Simulation summary

With r2SCAN+rVV10, we obtain for a surface Ru atom (bonded to H and 9 Ru; 1.2 Å below the adsorbate-free surface's top heavy atom) beside the adsorbed product of the step SiMe3(NMe2) → SiMe3* + NMe2* on Ru(0001), with a quarter layer of O in hcp hollows (2×2) (coverage 0.99 per nm²) (remark: the product may have lower forms) a bond length Ru-H of 1.96 Å, a shortest bond length Ru-Ru of 2.54 Å and a longest bond length Ru-Ru of 2.73 Å.